PW91 predicts that SnWO₅ (I4mm) (remark: doubtful) has a hole effective mass mh* harmonically averaged over directions of 1.613 m_0. DFT (PBEsol) predicts that Sr₂TiSnO₆ (Pmm2) (at 7.5 GPa) (remark: doubtful) has a hole effective mass mh* harmonically averaged over directions of 1.076 m_0. HSE06@PBE predicts that Al8Se7S (Pm) has a calculated direct band gap of 1.907 eV. MACE-MPA-0 (machine-learned potential) gives Pb₇C (Amm2) (remark: doubtful: it relaxed to a cell whose proportions differ from the given one's by over 8%; without LO-TO splitting) a highest phonon wavenumber at q = 0 (without LO–TO splitting) of 359 cm^-1. DFT (PBEsol) predicts that SnGe₂Si₇ (R3m) has an a of 3.947 Å, a unit-cell edge length c of 48.50 Å, a ρ of 3.507 g/cc and an average nearest-neighbour interatomic distance of 2.386 Å. DFT (PBE) predicts that Fe2O3 (R-3c) (+0.5% uniaxial strain along [1-100]) has an average transverse strain of -0.265 %. DFT (PBEsol) predicts that Ti₃Sn (Fm3̄m) has a net magnetic moment μ of 0.38 μ_B/atom. r2SCAN meta-GGA gives IrMn3F12 (Im-3m) a highest spin moment of any atom of 4.130 Bohr magnetons. DFT (PBEsol) predicts that AlBNAs (R3m) has an E_f of -0.26 eV atom⁻¹. DFT (PBE) gives Cs6NiCdO2 (P-6m2) (-1.5% biaxial strain in the (10-10) plane) (remark: doubtful: the cells may be in different spin or electronic states, so their differences needn't come from the stated change) a highest spin moment of any atom of 0.818 Bohr magnetons and an energy difference ΔE with respect to the unstrained lattice of -2.915 meV per atom. PET-OMAD-S (machine-learned potential) predicts that IrPdGe₂ (Pmc2₁) has an incompressibility of 154 GPa. WC predicts that Ga₃AlPBi₃ (Cm) has a near-Fermi-level density of states (DOS, window half-width ≈ 0.2 eV) of 0.081 states/eV per atom. DFT-LDA predicts that CrCuSeTe (P3m1) has a calculated bandgap energy of 0.00 eV. HSE06@PBE predicts that BrF3 (Cmc21) (+0.5% biaxial strain in the (001) plane) has a calculated bandgap energy of 3.76 eV. GW (G0W0@PBE) predicts that Sn₂GeSiO₈ (Cmmm) (+2.4% uniaxial strain along [001], other dimensions held) has a calculated bandgap energy of 2.69 eV. MACE-MPA-0 (machine-learned potential) predicts that NaGe2N3 (Cmc21) has a mean atomic volume of 12.6 A^3/atom.